DFT results

rev-vdW-DF2 predicts that the reaction SiHI2* → SiHI* + I* on Si-terminated NiSi2(111) (remark: this method missed its lab check) has an activation barrier from the adsorbed reactant of 0.51 eV.
r²SCAN+rVV10//rev-vdW-DF2 gives Al(CH3)I2* -> Al(CH3)I* + I* on γ-TiAl(110) with Al termination (remark: the same calculation in rev-vdW-DF2 missed its lab check; the slab's lower magnetic state isn't used) an activation barrier from the adsorbed reactant of 0.02 eV and an energy of the transition state relative to the gas-phase reactant of -2.00 eV.
RPBE//rev-vdW-DF2 gives the elementary step Mo(CH2CHCH2)3* + * → Mo(CH2CHCH2)2* + CH2CHCH2* on Mo(110) an activation barrier from the adsorbed reactant of 0.09 eV.
RPBE//rev-vdW-DF2 gives the reaction SiH4* → SiH3* + H* on Ni/Si-terminated NiSi(111) precovered with 1.9 (Cp) per nm² (in-plane cell area 1.54 nm²) (remark: the surface itself rearranges) an activation barrier from the adsorbed reactant of 0.15 eV, a reverse activation barrier from the separately adsorbed products of 1.34 eV and an energy of the transition state relative to the gas-phase reactant of 0.20 eV.
r²SCAN+rVV10//rev-vdW-DF2 gives the reaction Ru(Me-amd)2* → Ru(Me-amd)* + Me-amd* on Al-terminated RuAl(100) (Me-amd: N,N'-dimethylacetamidinate) (remark: the same calculation in rev-vdW-DF2 missed its lab check; the saddle has no imaginary mode on a rigid slab; the saddle is mainly another motion than the bond's breaking) an activation barrier from the adsorbed reactant of 1.54 eV.
r²SCAN+rVV10//rev-vdW-DF2 gives the elementary step HCOOH* → HCOO* + H* on Cl-covered Rh(111) with 6.0 preadsorbed Cl atoms per nm² (in-plane cell area 1.01 nm²) (remark: the same calculation in rev-vdW-DF2 missed its lab check on clean surfaces' barriers; the slab's lower magnetic state isn't used) an activation barrier from the adsorbed reactant of 0.59 eV, a reverse activation barrier from the separately adsorbed products of 0.87 eV and an energy of the transition state less that on the clean surface, both relative to the gas of 0.20 eV.
r²SCAN+rVV10//rev-vdW-DF2 predicts that the elementary step CHOH* → COH* + H* at the Al/Ir-terminated (110) surface of IrAl (remark: the same calculation in rev-vdW-DF2 missed its lab check) has an activation barrier from the adsorbed reactant of 0.94 eV.
rev-vdW-DF2 predicts that the reaction cyclo[CCCH(O)CHCHCH]* → CCHCHCHCH(C)O* on Ru(10-11) (remark: this method missed its lab check) has an activation barrier from the adsorbed reactant of 1.00 eV.
rev-vdW-DF2 gives Br loss from adsorbed Mo(NH2)Br4 to give Mo(NH2)Br3* and Br* on β-Mo2N(001) with Mo/N termination (remark: this method missed its lab check) an activation barrier from the adsorbed reactant of 0.11 eV.
r²SCAN+rVV10//rev-vdW-DF2 gives the surface reaction Al(CH3)I_ads → AlI_ads + CH3_ads on Al3Ta(110), Al termination (remark: the same calculation in rev-vdW-DF2 missed its lab check; the saddle has no imaginary mode on a rigid slab; the surface itself rearranges) an activation barrier from the adsorbed reactant of 0.90 eV.
rev-vdW-DF2 gives the reaction Rh(acac)(CO)2* → Rh(acac)(CO)* + CO* on Si-terminated MnP-type RhSi(011) (axes b < a < c) (acac: acetylacetonate) (remark: this method missed its lab check; a lower path, on which other bonds change too, may exist) an activation barrier from the adsorbed reactant of 0.94 eV and an energy of the transition state relative to the gas-phase reactant of -1.98 eV.
optB88-vdW//rev-vdW-DF2 gives SiH3OC(CH3)(CHC(CH3)(O))(a) → SiH2OC(CH3)(CHC(CH3)(O))(a) + H(a) on iridium(211) (remark: the same calculation in rev-vdW-DF2 missed its lab check; a lower, chelated state may have been missed; it probably has a faster way to split; the saddle is mainly another motion than the bond's breaking) an activation barrier from the adsorbed reactant of 0.24 eV.
rev-vdW-DF2 predicts that the reaction Ni(EtCp)2* → Ni(cyclo[C(CHCH3)CHCHCHCH])(EtCp)* + H* on Ni-terminated δ-Ni2Si(100) (axes b < a < c) (remark: this method missed its lab check) has an activation barrier from the adsorbed reactant of 0.61 eV and an energy of the transition state relative to the gas-phase reactant of -1.49 eV.
rev-vdW-DF2 predicts that the elementary step CH3N(CH)CH3* + * → CH3N(C)CH3* + H* on W(110) (remark: this method missed its lab check) has an activation barrier from the adsorbed reactant of 0.39 eV.
r²SCAN+rVV10//rev-vdW-DF2 gives the reaction Ta((CH3)3CN)(CH3NCH2)(N(CH3)2)2* → Ta((CH3)3CN)(N(CH3)2)2* + CH3NCH2* on Si-terminated TaSi2(10-12) (remark: the same calculation in rev-vdW-DF2 missed its lab check) an activation barrier from the adsorbed reactant of 0.89 eV.
rev-vdW-DF2 predicts that the reaction SiH3F* → SiH3* + F* on Si/Ti-terminated C54-TiSi2(131) (axes a < b < c) (remark: this method missed its lab check) has an activation barrier from the adsorbed reactant of 0.22 eV and an energy of the transition state relative to the gas-phase reactant of -1.09 eV.
r²SCAN+rVV10//rev-vdW-DF2 gives the elementary step HfNBr2* → HfNBr* + Br* at the Hf/N-terminated (100) surface of HfN (remark: the same calculation in rev-vdW-DF2 missed its lab check; the program warned about an electronic state) an activation barrier from the adsorbed reactant of 0.82 eV.
r²SCAN+rVV10//rev-vdW-DF2 gives the reaction Ir(CH2CHCH2)(CO)3* → Ir(CH2CHCH)(CO)3* + H* on Si-terminated IrSi(011) (axes b < a < c) (remark: the same calculation in rev-vdW-DF2 missed its lab check) an activation barrier from the adsorbed reactant of 1.86 eV and an energy of the transition state relative to the gas-phase reactant of -1.67 eV.
rev-vdW-DF2 gives CH3C(CH)CH* → CH2C(CH)CH* + H* on the Si-terminated (10-11) surface of hexagonal MoSi2 (remark: this method missed its lab check) an activation barrier from the adsorbed reactant of 1.06 eV.
rev-vdW-DF2 predicts that Ti(NH3)I2* dissociation into TiI2* and NH3* on the N/Ti-terminated TiN(100) surface (remark: this method missed its lab check) has an activation barrier from the adsorbed reactant of 0.16 eV.
r²SCAN+rVV10//rev-vdW-DF2 predicts that the dissociation of adsorbed SiI3N(C(CH3)(NCH(CH3)2))(CH(CH3)2) into adsorbed iPr-amd and adsorbed SiI3 on Co/Si-terminated CoSi(100) (iPr-amd: N,N'-diisopropylacetamidinate) (remark: the same calculation in rev-vdW-DF2 missed its lab check; an adsorbate has partly split; a lower, chelated state may have been missed; only an estimate, as no saddle converged; the slab's lower magnetic state isn't used) has an activation barrier from the adsorbed reactant of 2.12 eV.
RPBE//rev-vdW-DF2 predicts that the reaction SiI2* → SiI* + I* on Si-terminated NbSi2(10-12) (remark: the surface itself rearranges) has an activation barrier from the adsorbed reactant of 0.05 eV.
rev-vdW-DF2 predicts that H atom transfer from adsorbed CH2N to the Si-terminated CoSi2(111) surface, leaving HCN* (remark: this method missed its lab check) has an activation barrier from the adsorbed reactant of 1.20 eV.
optB88-vdW//rev-vdW-DF2 predicts that the elementary step AlH2F* → AlHF* + H* at the Al/Co-terminated (110) surface of CoAl (remark: the same calculation in rev-vdW-DF2 missed its lab check) has an activation barrier from the adsorbed reactant of 0.01 eV and an energy of the transition state relative to the gas-phase reactant of -3.24 eV.
optB88-vdW//rev-vdW-DF2 gives the reaction Mo(C6H6)* → Mo* + C6H6* on Si-terminated Mo3Si(110) (remark: the same calculation in rev-vdW-DF2 missed its lab check; a much lower path may exist; DFT didn't follow the whole path) an activation barrier from the adsorbed reactant of 2.45 eV.